First-principles data

HSE06 on r²SCAN geometries run on underdense amorphous InGaZnO4 of density 5.24 g/cm³, Ga atom (bonded to 4 O at 1.83 to 1.85 Å), defect-free, melt-quenched sample 3 (remark: such values missed their lab check; a learned potential made the glass) finished: quadrupole coupling C_Q of ⁷¹Ga = -12.0 MHz